ωB97X-D3(BJ) run on gaseous SiH2(CO)⁻, doublet, anion of: carbonyldihydridosilicon finished: Hirshfeld spin population on the carbonyl ligand = 0.79
ωB97X-D3(BJ) run on gaseous IrCp(CO)(PMe3)⁻, doublet, anion of: carbonyl(cyclopentadienyl)(trimethylphosphine)iridium (remark: the ion is at best metastable) finished: Hirshfeld spin population on the carbonyl ligand = 0.19, Hirshfeld spin population on the trimethylphosphine ligand = 0.13
ωB97X-D3(BJ) run on gaseous MoCp(CO)(NO)⁺, doublet, cation of: carbonyl(cyclopentadienyl)(nitrosyl)molybdenum finished: Hirshfeld spin population on the carbonyl ligand = 0.12, Hirshfeld spin population on the nitrosyl ligand = -0.34
ωB97X-D3(BJ) run on gaseous RhCp(CO)(SMe2)⁺, doublet, cation of: carbonyl(cyclopentadienyl)(dimethyl sulfide)rhodium finished: Hirshfeld spin population on the carbonyl ligand = 0.05, Hirshfeld spin population on the dimethyl sulfide ligand = 0.06